Q: What does r²SCAN+rVV10//rev-vdW-DF2 give for the reaction SiH4* + Cl* → SiH3* + HCl* on Si-terminated tetragonal MoSi2(112) precovered with 4.8 Cl per nm² (1.24 nm² cell) (remark: not checked against measurements; the surface itself rearranges; the layer rearranges into a higher form than its reference, and a lower one may exist)?
A: The ΔE_r (each adsorbed species calculated separately) is 0.63 eV.